DFT results

wurtzite-type BeO with zinc substituted on 50% of the cation sites, single-domain, fully relaxed Be24Zn24O48 supercell, one special quasi-random structure
functional: r²SCAN+rVV10
e33^clamped-ion: -0.60 C/m²
ionic contribution to the piezoelectric coefficient e33: 1.75 C/m²
elastic constant C33 without internal-strain relaxation: 399 GPa

surface reaction CH3C(CH2)(CH3)NH2_ads → CH3C(CH2)CH3_ads + NH2_ads over Cu(111)
functional: rev-vdW-DF2
remark: this method missed its lab check
forward activation barrier from the adsorbed reactant: 1.14 eV

α-quartz silica, substitutional C on the O site next to an interstitial H atom, charge 0, spin 1/2, about C1 symmetry, nucleus: H with 1 C at 1.08 Å, part of the defect, 1.08 Å from the atom with the most spin
functional: r²SCAN on HSE06 geometries
A_iso(¹H): -57.6 MHz
¹H dipolar hyperfine coupling T (A∥ = a_iso + 2T): -18.4 MHz
N↑ − N↓ in the atom's Voronoi cell: 0.064 electrons

hydroxylated anatase TiO2(001), with 4.7 terminal OH per nm², surface O atom (bonded to Ti, and to Mo of the adsorbate; 0.3 Å above the adsorbate-free surface's top heavy atom) beside the adsorbed product of the step O-H* + MoO2Cl2 → O-MoO2Cl* + HCl, coverage 0.78 per nm²
functional: r²SCAN on r²SCAN+rVV10 geometries
remark: the real surface's full reconstruction is left out; the product may have lower forms
Bader effective charge of oxygen in the ground state: -1.00 e
Q_Bader of O (final state, incl. core-hole charge): -0.66 e

β-silicon carbide, interstitial Mg atom, defects of charge +2, ignoring scattering from mobile carriers
functional: r²SCAN + T-matrix and Boltzmann transport
remark: this method missed its lab check on dopants that give free carriers; the defect's scattering is probably a little low; may not be converged in the phonon mesh
critical defect concentration for a 10% drop in κ_L at 300 K: 7e+18 cm⁻³
critical defect concentration for a 50% drop in κ_L at 300 K: 1.4e+20 cm⁻³

OH- and NH-terminated β-Si3N4(0001) (6.0 OH/nm², 6.0 NH/nm²), 3-hexyne adsorbed, lateral cell area: 1.50 nm²
functional: rev-vdW-DF2//r²SCAN+rVV10
remark: not checked against measurements; the slab has a lower form
molecular adsorption energy (negative if bound): -0.57 eV

hydrogen interstitial (H_i) in a-In-Ga-Zn-O with In:Ga:Zn = 1:3:6, 154-atom supercell, sample 4
functional: DFT (r2SCAN)
remark: a learned potential made the glass; the activation energy is too high, to judge by measurements
E_m (long-range, from the deepest site), q = +1: 1.06 eV

Hf-doped rutile TiO2 (1 Hf replacing Ti in 8 formula units), stress-free, space group C2/m, the ideal rutile cell's axes a ≤ b, single domain at 0 K and fixed strain
functional: r²SCAN+rVV10 with PBEsol's Born charges and ε∞
remark: this method missed its lab check; undoped rutile TiO2 comes out much too soft
mean static relative permittivity: 199
ε_a(0): 176
total (electronic + ionic) dielectric constant along b: 176
total (ionic + electronic) dielectric constant in the c direction: 245

bare non-crystalline InGaZnO4, C atom (in C5HF6O2; bonded to H and 2 C) of reacted hexafluoroacetylacetone (enol) (split into C5HF6O2 (on In and Zn) and H (on O)), coverage = 0.86/nm2
functional: r²SCAN ΔSCF on r²SCAN+rVV10 geometries
remark: not checked against measurements; one small patch, and a learned potential made the glass; other products may be lower
ΔBE(C 1s) vs. C bonded to H and 2 C in Hhfac(g): -0.81 eV
initial-state part of the C 1s shift (relative to C bonded to H and 2 C in gaseous Hhfac): 0.59 eV
final-state (screening) part of the C 1s shift (relative to C bonded to H and 2 C in gaseous Hhfac): -1.40 eV

HCOOH adsorbate on a clean TiN(100) substrate, undissociated, 0.86 molecules/nm²
functional: r²SCAN+rVV10
remark: the program warned about an electronic state; at best metastable, as a reacted form is lower in r2SCAN+rVV10
distortion energy of the surface on adsorption: 0.16 eV
adsorbate strain energy (distortion/interaction analysis): 0.42 eV
interaction energy of the strained adsorbate and surface in the distortion/interaction analysis: -1.75 eV
dispersion component of the adsorption energy from the nonlocal correlation functional: -0.22 eV
ΔZPE of adsorption: -0.05 eV
maximum harmonic frequency of the adsorbate: 3040 cm⁻¹

PdTiSi (No. 62), structure optimized with r2SCAN, axes chosen so that c > a > b
functional: r²SCAN + Boltzmann transport with a constant relaxation time
remark: this method missed its lab check on Hall coefficients for a constant mean free path; a component's sign depends on the scattering that is assumed
low-field Hall coefficient R_0 for H ∥ a at T = 295 K: -29.9 ×10⁻¹⁰ m³/C
295 K ordinary Hall coeff. (low field, B along b, − for electrons, + for holes): 57.1 ×10⁻¹⁰ m³/C
normal Hall coefficient at 295 K in a weak magnetic field parallel to c (negative for n-type conduction): -11.2 ×10⁻¹⁰ m³/C
ordinary Hall coefficient R_0 in the weak-field limit at 295 K, averaged over directions (negative for electron-like carriers): 5.33 ×10⁻¹⁰ m³/C

amorphous indium gallium zinc oxide with an atomic ratio of In:Ga:Zn = 2:1:2, O atom (bonded to 1 In, 1 Ga and 1 Zn; to 2 In, 1 Ga and 1 Zn without the defect; 2.86 Å from the defect) at an O vacancy holding two H (charge 0; as two H on metals; the missing O was bonded to 2 In, 1 Ga and 1 Zn; nearest metals Zn at 1.9 Å, In at 2.2 Å, Ga at 2.3 Å, In at 2.6 Å and Zn at 3.1 Å)
functional: LAK on r²SCAN geometries
remark: such values missed their lab check; a learned potential made the glass; includes a lasting rearrangement of the glass
C_Q(¹⁷O): -2.18 MHz

MFM capacitor at V = 0 (film: Pca21 HfO2 (001), both electrodes: TaN (111) with N termination), 8 cation layers, rock-salt TaN strained to match the film, abrupt interfaces, single domain, polarization referenced to cubic fluorite
functional: r²SCAN+rVV10
remark: not checked against measurements
average out-of-plane polar displacement of cations relative to anions in the bulk: 0.29 Å

(2×1)-reconstructed Si(100) carrying one F on every dimer atom, etch step (*Si)2SiF2 + HF(g) → (*Si)SiF3 + *SiH (HF breaking the Si-Si back bond; once the site has reacted with 1 F2), lateral cell area of 1.18 nm²
functional: ωB97M-V//r²SCAN+rVV10
remark: not checked against measurements
adsorption energy before reaction (negative if bound): -0.36 eV
reaction energy from the separated reactants to the product: -1.36 eV

extra Cu in BPSG doped at 3 B and 2 P per 14 Si, in charge state +1, mean value across supercells
functional: DD-PBE0 on r²SCAN geometries
remark: not checked against measurements; the glass is a bond-switching model; a lower path may be missing
activation barrier for moving 10 Å from the ground-state site: 1.80 eV

GaAs (gallium arsenide) (No. 216), ordered alloy with Sb substituting for 1 of 4 As atoms, P-43m Ga4As3Sb cell, zero net charge, [111] tensile loading, transverse and shear stresses relaxed
functional: DFT (r2SCAN)
dilatation at 1% applied strain in tension: 0.6 %
dilatation at 2.5% applied strain in tension: 1.7 %
dilatation at 5% applied strain in tension: 3.4 %
dilatation at 7.5% applied strain in tension: 5.3 %
dilatation at 10% applied strain in tension: 7.4 %
dilatation at 12.5% applied strain in tension: 9.5 %

amorphous indium gallium zinc oxide with an atomic ratio of In:Ga:Zn = 10:1:1, In atom (neighbours O at 2.10, 2.11, 2.15, 2.27 and 2.34 Å; H at 1.89 Å; nearest metal Zn at 2.93 Å; 1.89 Å from the defect) at interstitial H (charge -1; as H on metal; nearest metals In at 1.9 Å, In at 1.9 Å, In at 2.4 Å, Zn at 2.7 Å and In at 3.0 Å)
functional: DFT (r2SCAN)
remark: such values missed their lab check, which had only other elements; a learned potential made the glass; usually not the lowest form at this charge
¹¹⁵In NMR quadrupolar coupling parameter C_Q: 269 MHz
quadrupolar asymmetry parameter η_Q: 0.34

a single Ir adatom at an A step (with a square microfacet), with Ag in every second site of its edge, of Ir(111)
functional: DFT (PBEsol)
remark: the adatom is metastable, as it's lower once it enters or rearranges the surface; the added element's arrangement is assumed
energy at the lower step edge relative to the terrace: -1.205 eV

clean Pt(111), reaction MoCl5 → MoCl4* + Cl*, supercell area 1.07 nm², p_gas = 10 Pa
functional: transition-state theory on r²SCAN+rVV10
remark: this method missed its lab check on sticking probabilities; its electronic state is in doubt
base-10 logarithm of the reverse rate coefficient in s⁻¹ at 250 °C: 9.5

F at an interstitial site in amorphous Ga-Zn oxide (Ga:Zn = 1:1 at. ratio), q = -1, fluoride, d(F–Zn) = 1.96 Å, 2.09 Å
functional: DFT (r2SCAN)
remark: a learned potential made the glass
highest local vibrational mode frequency of the defect (harmonic, frozen host): 394 cm⁻¹
q_Bader of that F: -0.80 e

I⁻ formation via the gas-phase ion-pair process GeI + e → I⁻ + Ge⁺ + e
functional: B2GP-PLYP-D3(BJ)//ωB97X-D3(BJ)
remark: not checked against measurements
thermochemical onset at 0 K: 7.72 eV

the gas-phase dissociative ionization e⁻ + WMe5 → WMe4⁺ + CH3 + 2 e⁻
functional: B2GP-PLYP-D3(BJ)//ωB97X-D3(BJ)
remark: not checked against measurements
thermochemical onset at 0 K: 8.30 eV

CaSi2 (calcium disilicide) (No. 166), vacancy-mediated Si self-diffusion jump, Si(6c) → Si(6c) jump between equivalent sites, d = 2.38 Å, fractional displacement (-0.33, 0.33, 0.03), site with nearest neighbor Si at 2.38 Å
functional: LAK + a wind-force scattering model
remark: the same calculation in r2SCAN missed its lab check; may be far off, as the crystal has few carriers
K (= Z*_w·ρ, j ∥ jump direction, negative along the electron flow): -647 μΩ cm

amorphous indium-gallium oxide (2:1 In:Ga), O atom (bonded to 4 In; 2.76 Å from the defect) at an O vacancy holding one H (charge +1; as H on metal; the missing O was bonded to 2 In and 1 Ga; nearest metals In at 1.9 Å, In at 2.1 Å, Ga at 2.6 Å, Ga at 3.1 Å and Ga at 3.3 Å)
functional: LAK on r²SCAN geometries
remark: such values missed their lab check; a learned potential made the glass
C_Q(¹⁷O): -1.71 MHz